transition-state theory on r2SCAN+rVV10 predicts that the reaction Si-H* + AlMe3 → Si-Me* + AlHMe2 (ligand's swap with surface hydrogen) on Si(100)-(2×1), with one H on each dimer atom (1.18 nm² cell) (remark: not checked against measurements) has a decadic logarithm of the unimolecular rate constant (s⁻¹) for reaction of the adsorbed complex at 300 °C of 3.5 and a decadic logarithm of the unimolecular rate constant (s⁻¹) for reaction of the adsorbed complex at 400 °C of 4.7.
PBEsol on rescaled r2SCAN geometries gives a free-standing [110] NW (diameter 0.48 nm) of Al3Hf in I4/mmm (D022 structure, 6 atoms per repeat, as Al4Hf2, 300 K, current along the wire) (remark: not checked against measurements; partly reconstructed from the ideal cut) a ballistic-limit conductance (chemical potential shift Δμ = -0.2 eV) of 2.41 G₀, a ballistic-limit conductance (chemical potential shift Δμ = -0.1 eV) of 1.72 G₀, a ballistic-limit conductance (chemical potential shift Δμ = +0.1 eV) of 1.69 G₀ and a ballistic-limit conductance (chemical potential shift Δμ = +0.2 eV) of 1.58 G₀.
ωB97M-V/SMD//B3LYP-D4 with no outer waters predicts that the aqueous conversion of [Mn(C2H6O7P2)(H2O)4]⁺ (octahedral, quintet, ligand bound by 2 phosphoryl O, protonated at alcohol O and phosphoryl O ×2) to [Mn(C2H7O7P2)(OH)(H2O)3]⁺ (octahedral, quintet, ligand bound by 2 phosphoryl O, protonated at alcohol O and phosphoryl O ×3) (balanced by liquid water; ligand, in any protonation state: 1-hydroxyethane-1,1-diphosphonate) (remark: not checked against measurements) has a standard ΔG at 25 °C of 4.5 kJ mol⁻¹.
rev-vdW-DF2 predicts that the reaction Ti(C6H6)2(g) + 4 SiH2I2(g) → TiSi2(s) + 2 C6H6(g) + 2 SiI4(g) + 4 H2(g) (remark: this method missed its lab check, putting depositions too far uphill) has an electronic contribution to the reaction energy of -1.95 eV, a free energy of reaction, ΔGr, at 200 °C and a partial pressure of 1 bar for each gas of -3.30 eV, a free energy of reaction, ΔGr, at 300 °C and a partial pressure of 1 bar for each gas of -3.56 eV and a free energy of reaction, ΔGr, at 400 °C and a partial pressure of 1 bar for each gas of -3.82 eV.
PBEsol ΔSCF on r2SCAN geometries gives P on Si's site in ZrSiO4 in I41/amd (charge -1, atom: Si with 4 O at 1.67 to 1.71 Å and 1 P at 2.32 Å, 2.3 Å from the defect) (remark: such values missed their lab check; the frozen core may make Si's shifts 10 to 20% too large) a Si 2p binding energy shift with respect to the pristine bulk of -0.50 eV.
harmonic transition-state theory on RPBE//rev-vdW-DF2 gives the reaction Mo(CH2CHCH2)Cp(CO)2* → Mo(CH2CHCH2)Cp(CO)* + CO* on Mo(110) precovered with 9.1 CO per nm² (1.75 nm² cell) (remark: may be too fast, as any rise to the separated fragments isn't counted; the reactant is unbound in this method, so this means little) a decadic logarithm of the forward rate coefficient in s⁻¹ at 200 °C of -4.8, a decadic logarithm of the forward rate coefficient in s⁻¹ at 300 °C of -1.5 and a decadic logarithm of the forward rate coefficient in s⁻¹ at 400 °C of 0.8.
DFT (r2SCAN) predicts that an O atom (bonded to 3 In and 1 Ga; 2.98 Å from the defect) at an O vacancy holding two H (charge 0; as two H on metals; the missing O was bonded to 3 In; nearest metals In at 1.9 Å, In at 2.1 Å, In at 2.3 Å, In at 3.1 Å and Ga at 3.4 Å) in amorphous In-Ga-Zn-O (In:Ga:Zn = 2:1:1) (remark: such values missed their lab check; a learned potential made the glass) has a C_Q(¹⁷O) of 1.18 MHz and a ηQ of 0.78.
PBE0-D3(BJ)/SMD//B3LYP-D4 gives the aqueous-phase reaction of F⁻ with SiF3-SiH2F (Si cluster model) that breaks the Si-Si bond (3 further explicit waters, etchant at 1 mol/L, an alternative to the lowest path found, associative path) (remark: this method missed its lab check; rough, as a constrained structure stands in for a saddle) a Gibbs free energy barrier at 25 °C (largest rise from the reactants or any preceding minimum) of 80.8 kJ mol⁻¹.
RPBE on r2SCAN geometries predicts that Zn dissolved in Mo3Si in Pm-3n (rich limits set by the pure elements or spontaneous vacancies, ignoring other compounds) (remark: not checked against measurements) has an equilibrium interstitial diffusion activation energy Q in the Mo-rich limit, measured from its lowest-energy site of 6.91 eV and an equilibrium interstitial diffusion activation energy Q in the Si-rich limit, measured from its lowest-energy site of 5.69 eV.
r2SCAN+rVV10 predicts that a Pca2_1 Hf0.5Zr0.5O2(001) ferroelectric capacitor with RuAl(110) top and bottom electrodes in short circuit (8 cation planes thick, ordered alloy, CsCl-type RuAl strained to fit the film, abrupt single-domain model, polarization counted from cubic fluorite, with 1/2 N added for each outermost cation at its top interface, polarized toward the top interface, planes counted from the interface that the polarization points away from) (remark: not checked against measurements) has an average atoms-in-molecules (AIM) charge per cation in cation layer 1 of 2.49 e, an average atoms-in-molecules (AIM) charge per cation in cation layer 2 of 2.67 e, an average atoms-in-molecules (AIM) charge per cation in cation layer 3 of 2.67 e, an average atoms-in-molecules (AIM) charge per cation in cation layer 4 of 2.67 e, an average atoms-in-molecules (AIM) charge per cation in cation layer 5 of 2.67 e and an average atoms-in-molecules (AIM) charge per cation in cation layer 6 of 2.67 e.
DD-PBE0 on HSE06 geometries gives the Be-H pair (Be_Si–H_i) in 4H-SiC (4H polytype, charge 0, spin 1/2, on the quasi-cubic site of Si, about C1 symmetry) a total beryllium spin population of 0.04 electrons, a total carbon spin population of 0.91 electrons, a total hydrogen spin population of 0.00 electrons and a total silicon spin population of 0.05 electrons.
r2SCAN+rVV10 on r2SCAN geometries gives the recoil ejection of N from the surface of initially clean Cu(110) surface with N at a coverage of 2.8 × 10¹⁴ cm⁻² (kick along the outward normal to the N atom, which has 4 N-Cu bonds to the surface and lies 0.02 Å below the highest atom, 0.72 nm² cell at 0 K) (remark: the same calculation in r2SCAN missed its lab check on differences between elements' cohesive energies) a ΔE for removal of neutral N to infinity (all atoms frozen) of 4.84 eV.
ωB97M-V/SMD//B3LYP-D4 predicts that the cleavage of the Si–Ge bond by aqueous NH2O⁻ in the SiH3-GeH3 cluster model of SiGe (3 further explicit waters, etchant at 1 mol/L, associative path) (remark: this method missed its lab check; the change with temperature is unreliable; ωB97M-V's barriers for Ge and SiGe are far above those from measured etch rates) has a Gibbs free energy barrier at 80 °C (largest rise from the reactants or any preceding minimum) of 52.8 kJ mol⁻¹ and a log10 of the per-bond transition state theory rate in s⁻¹ at 80 °C in 1 M etchant of 5.1.
r2SCAN+rVV10 gives β-Si3N4(10-10) (4.5 NH2/nm², 4.5 NH/nm²) after Cl substitution of 3.0 NH2/nm² (1.32 nm² cell) a change in vacuum level on surface modification, aligned to the potential in the slab interior of 1.08 eV.
r2SCAN ΔSCF on HSE06 geometries predicts that an added C atom (bonded to 1 H at 1.14 Å and 3 Si at 1.93 to 1.95 Å; 2.7 Å into the Si0.75Ge0.25 from the Si0.75Ge0.25/SiO2 interface at the channel's upper face) at C on Si's site with added H (charge -1; 3.0 Å into the Si0.75Ge0.25 from the Si0.75Ge0.25/SiO2 interface at the channel's upper face) in a stack of Si0.75Ge0.25(001) channel strained to Si with HfO2/SiO2 as gate dielectric (remark: atoms' shifts narrowly missed their lab check; one small model of the interface; the alloy is an ordered stand-in) has a C 1s line position on the binding-energy scale (Si0.75Ge0.25 VBM at zero, calibrated to one measured line) of 283.03 eV.
DFT (PBEsol) predicts that the band of the umbrella of CH3 bonded to three Ru (3 modes per cell) at the reacting site after the step AlMe2* → AlMe* + Me* (earlier: AlMe3 monomer dissociates at its bond to Me) on pristine Ru(0001) (1.0 nm² cell) (remark: not checked against measurements; one Me had left the Al atom beforehand, which the equation doesn't show; the product may have lower forms) has an out-of-plane IR intensity per cell of 45 km/mol.
LAK on r2SCAN geometries gives a Zn atom (bonded to 5 O; to 4 O without the defect; 3.23 Å from the defect) at an O vacancy holding one H (charge -1; as H on metal; the missing O was bonded to 1 In, 1 Ga and 2 Zn; nearest metals Zn at 1.6 Å, Ga at 1.7 Å, Zn at 2.0 Å, In at 2.6 Å and Zn at 3.2 Å) in amorphous In-Ga-Zn oxide (In:Ga:Zn = 4:2:3) (remark: such values missed their lab check; a learned potential made the glass; it may ionize in a larger cell; metals trap two of the electrons, and in HSE06 such forms are almost never as stable as charge +1) an electric quadrupole interaction constant C_Q(⁶⁷Zn) of 38.5 MHz.
r2SCAN+rVV10 gives a free-standing (010) film of 6 cation layers cut from polar orthorhombic (Pca21) ZrO2 (polar axis c, 2×1 cell, bare, doped with 1 La for Zr and 1 interstitial H per 54 Å² cell, dopants in the middle layers) (remark: not checked against measurements; the doped film is only metastable; the k-mesh can miss a band edge) an ionisation potential referenced to the higher of the two faces' vacuum levels of 8.03 eV, an ionization potential (IP) at the face with the lower vacuum level of 7.47 eV, an electron affinity (E_vac − EC), higher-E_vac face of 4.37 eV, a depth of the conduction band minimum below the lower of the two surface vacuum levels of 3.81 eV and a computed energy band gap (counting any surface states) of 3.66 eV.
ωB97M-V//PBE0-D3(BJ) predicts that gaseous IrCl3 (10 Pa in 100 Pa of N2) (remark: not checked against measurements; an entropy counts only the lowest spin's states; spin-contaminated; a ground state's spin is unsure) has a base-10 logarithm of the equilibrium fraction of formula units that are monomeric at 100 °C of -6.5, a base-10 logarithm of the equilibrium fraction of formula units that are monomeric at 200 °C of -3.6, a base-10 logarithm of the equilibrium fraction of formula units that are monomeric at 300 °C of -1.7 and a base-10 logarithm of the equilibrium fraction of formula units that are monomeric at 400 °C of -0.4.
HSE06 on r2SCAN geometries gives an O atom (bonded to 1 In and 2 Ga; to 3 Ga without the defect; 1.51 Å from the defect) at an O vacancy (charge +2; the missing O was bonded to 1 In and 2 Ga; nearest metals Ga at 1.8 Å, In at 1.9 Å, Ga at 2.9 Å, Ga at 3.2 Å and In at 3.7 Å) in a-In-Ga-O (cation ratio In:Ga = 1:1) (remark: such values missed their lab check; a learned potential made the glass) a C_Q(¹⁷O) of 5.43 MHz.
LAK on r2SCAN geometries gives a Ga atom (bonded to 4 O; 3.31 Å from the defect) at an O vacancy holding two H (charge +2; as one H on metal and a hydroxyl; the missing O was bonded to 2 In and 1 Ga; nearest metals Ga at 1.7 Å, In at 2.3 Å, In at 2.9 Å, In at 3.3 Å and Zn at 3.4 Å) in amorphous In-Ga-Zn-O (In:Ga:Zn = 3:1:1) (remark: such values missed their lab check; a learned potential made the glass; includes a lasting rearrangement of the glass) a ⁷¹Ga quadrupole coupling C_Q (eQV_zz/h) of -16.6 MHz.
LAK with a full core hole on r2SCAN geometries predicts that an O atom (of a hydroxyl; neighbours Ga at 1.97 Å (which has 4 O), Zn at 1.98 Å (4 O); H at 0.979 Å; 0.98 Å from the defect) at interstitial H (charge +1; as a hydroxyl; nearest metals Zn at 2.3 Å, Ga at 2.4 Å, Ga at 2.8 Å, Zn at 3.0 Å and Zn at 3.1 Å) in a-Ga-Zn-O (cation ratio Ga:Zn = 1:2) (remark: such values missed their lab check; a learned potential made the glass; includes a lasting rearrangement of the glass) has a shift in the O K-edge absorption threshold with respect to the same atom without the defect of 2.07 eV and a change in oxygen K-edge X-ray absorption centroid energy from that of the same atom without the defect of 0.61 eV.
r2SCAN + T-matrix and Boltzmann transport gives Al-site Fe (Fe_Al) in AlSb (charge -1, 4 unpaired electrons, no free-carrier scattering, 1e20 defects/cm³) (remark: this method missed its lab check on dopants that give free carriers; leaves out scattering by the defect's spin or reorientation) a lattice thermal conductivity at 300 K with defect scattering from the mass difference only of 54.4 W m⁻¹ K⁻¹.
binary-encounter-Bethe (BEB) theory on G0W0 levels//ωB97X-D3(BJ) predicts that gaseous MoBr(CO)2 (name: bromodicarbonylmolybdenum) (remark: not checked against measurements; a ground state's spin is unsure) has an electron-impact total ionization cross section (TICS) at 10 eV of 0.363 Å², an electron-impact total ionization cross section (TICS) at 12 eV of 1.50 Å², an electron-impact total ionization cross section (TICS) at 15 eV of 3.57 Å², an electron-impact total ionization cross section (TICS) at 20 eV of 6.90 Å², an electron-impact total ionization cross section (TICS) at 30 eV of 11.6 Å² and an electron-impact total ionization cross section (TICS) at 50 eV of 15.1 Å².
hybrid DFT (HSE06) gives the F-Hf pair (F_O–Hf_Al) in θ-Al2O3 (in its lowest form at each charge) (remark: the supercell may bias an open shell's anisotropy; not checked against measurements) a minimum principal component of the elastic dipole tensor, charge state -1, Fermi level at the valence band maximum (positive for expansion) of 16.0 eV, an intermediate principal value of the force dipole tensor (elastic dipole, positive for dilation of the crystal) in the -1 charge state, EF at the valence band top of 20.6 eV and a highest principal component of the elastic dipole tensor, P_max (charge state -1, Fermi level at the valence band maximum, positive for expansion of the host) of 21.5 eV.
HSE06 ΔSCF on r2SCAN+rVV10 geometries gives a surface Ge atom (bonded to 3 Ge, and to N of the adsorbate; 0.4 Å below the adsorbate-free surface's top heavy atom; one of 3 alike) beside reacted Sn(NMe2)4 (split into C6H18N3Sn (on Ge) and C2H6N (on Ge)) on p(2×2) asymmetric-dimer reconstruction of clean Ge(100) (coverage 0.78 per nm²) (remark: its lab check passed, but had no case like this; a 3p hole stands in for the 3d one; other products may be lower) a Ge 3d5/2 BE (vs. E_vac of the adsorbate-free surface, one-point calibration to experiment) of 34.19 eV and a Ge 3d5/2 core-level shift with respect to the substrate line of 0.37 eV.
rev-vdW-DF2 predicts that AlH(CH3)* on acac-precovered Al3Sc(111) (mixed Al–Sc termination, 2.5 acac ligands/nm²) (2.03 nm² cell, acac: acetylacetonate) has a net Bader charge of the adsorbate of 0.45 e, an adsorption-induced work function change of 0.06 eV and a highest-frequency harmonic mode of the adsorbate of 3010 cm⁻¹.
harmonic transition-state theory on optB88-vdW//rev-vdW-DF2 gives the dissociation of adsorbed SiH3Cl into adsorbed SiH3 and Cl on the Co-covered, Si-terminated CoSi2(111) surface (5.4 Co nm⁻²) (1.12 nm² cell) (remark: the same calculation in rev-vdW-DF2 missed its lab check on clean surfaces' barriers; an adsorbed state may be short-lived; it may split as it lands; the barrier may be too low, as DFT didn't follow the whole path) a decadic logarithm of the forward rate coefficient in s⁻¹ at 200 °C of 6.5, a decadic logarithm of the forward rate coefficient in s⁻¹ at 300 °C of 7.5 and a decadic logarithm of the forward rate coefficient in s⁻¹ at 400 °C of 8.2.
HSE06 on r2SCAN+rVV10 geometries predicts that antipolar orthorhombic (Pbca) Hf0.5Zr0.5O2 co-doped with 3.12 cat.% Ca and 3.12 cat.% W (stress-free, one quasi-random Hf15Zr15CaWO64 cell) (remark: not checked against measurements) has a top of the occupied states relative to that of the polar Pca2_1 phase, anion-aligned of -0.11 eV and a ΔE_CBM vs polar Pca21 phase (anion alignment) of -0.07 eV.
HSE06 ΔSCF gives an N atom (bonded to 1 Al at 1.87 Å and 3 Ga at 1.93 to 1.99 Å; 3.3 Å from the defect's centre; 1.1 Å into the Al0.25Ga0.75N from the interface at the Ga face (0001) of GaN) at an N vacancy (charge -1; 1.6 Å into the GaN from the interface at the Ga face (0001) of GaN) in a stack of Al0.25Ga0.75N grown pseudomorphically on GaN(0001) (remark: atoms' shifts narrowly missed their lab check; one small model of the interface; the alloy is an ordered stand-in; includes this model's interface dipole) a ΔBE(N 1s) vs. the interior average of defect-free GaN of -0.74 eV.
HSE06 on r2SCAN+rVV10 geometries gives HfO2, tetragonal, S.G. P42/nmc, cation sites 6.25% Sc and 6.25% P (stress-free, one quasi-random Hf28Sc2P2O64 cell) (remark: not checked against measurements; the tetragonal cell is distorted, and is tetragonal only on average) a top of the occupied states relative to that of the polar Pca2_1 phase, anion-aligned of -0.19 eV and a ΔE_CBM vs polar Pca21 phase (anion alignment) of 0.02 eV.
RPBE predicts that interfacial diffusion of N at the Cu(111)/Ru(0001) coincidence interface (matched at 13:12 surface cells, rotated by 16.1°, Ru strained by -2.7% and -2.7%) (remark: the same calculation in r2SCAN missed its lab check; an idealized interface) has an interstitial nitrogen energy relative to the most stable nitrogen state there of 0.00 eV.